Simulation summary

Q: What does PBEsol give for a neutral Al vacancy in NiAl4 in C2/m (30-atom cell)?
A: The average outward breathing displacement of the defect's nearest neighbours is -0.065 Å and the max. displacement of host atoms is 0.527 Å.